compound, space group, case, theory, remark, overall reaction energy per atom removed [eV]
amorphous ZrF4, -, "reaction Zr* + 4 F* + 3 Zn(C2H5)2(g) → Zr vacancy + ZrF(C2H5)3(g) + 3 ZnF(C2H5)(g) at a top Zr atom (originally bonded to 6 F), lateral cell area of 1.39 nm²", HSE06-D3(BJ)//r2SCAN+rVV10, r2SCAN+rVV10 missed its lab check on which materials etch; one site of one small amorphous model, 6.36
ScF3(100) at its sixfold site, -, "reaction Sc* + 3 F* + 3 Ga(NMe2)3(g) → Sc vacancy + Sc(NMe2)3(g) + 3 GaF(NMe2)2(g) at a top Sc atom (originally bonded to 6 F), 1.62 nm² cell", ωB97M-V//r2SCAN+rVV10, r2SCAN+rVV10 missed its lab check on which materials etch; includes a rearrangement of the surface; the vacancy's form may be peculiar to r2SCAN+rVV10, 6.63
(111) CdF2, -, "reaction Cd* + 2 F* + HCOOH(g) → Cd vacancy + CdF(HCOO)(g) + HF(g) at a top Cd atom (originally bonded to 7 F), lateral cell area of 1.50 nm²", r2SCAN+rVV10, this method missed its lab check on which materials etch, 4.42
"fluorinated (111) surface of cubic bixbyite Y2O3, 3.1 F atoms/nm²", -, "reaction Y* + 3 F* + HNMe2(g) → Y vacancy + YF2(NMe2)(g) + HF(g) at a top Y atom (originally bonded to 3 O and 3 F), lateral cell area of 1.94 nm²", ωB97M-V//r2SCAN+rVV10, r2SCAN+rVV10 missed its lab check on which materials etch, 10.42
CuCl(110), -, "reaction Cu* + Cl* + PEt3(g) → Cu vacancy + CuCl(PEt3)(g) at a top Cu atom (originally bonded to 3 Cl), 1.60 nm² cell", ωB97M-V//r2SCAN+rVV10, "not checked against measurements; the whole slab distorted, so it may not be the real surface", 0.43
HfF4(100) surface with one added formula unit of HfF4, -, "reaction Hf* + 4 F* + 2 HCOOH(g) → HfF2(HCOO)2(g) + 2 HF(g) at the added Hf atom (originally bonded to 6 F), lateral cell area of 1.52 nm²", rev-vdW-DF2//r2SCAN+rVV10, r2SCAN+rVV10 missed its lab check on which materials etch, 1.83
MgCl2 (bulk), R-3m, etch reaction MgCl2(s) + 2 CH3SH(g) → Mg(SCH3)2(g) + 2 HCl(g), HSE06-D3(BJ)//r2SCAN+rVV10, only r2SCAN+rVV10 has a lab check's verdict, 4.51